Simulation summary

[DFT-PBE] BiCl3, ultrathin sheet: electron affinity = 4.44 eV
[DFT-PBEsol] PbSe, ultrathin sheet, -1% in-plane uniaxial strain perpendicular to the shortest lattice vector: electron affinity = 3.34 eV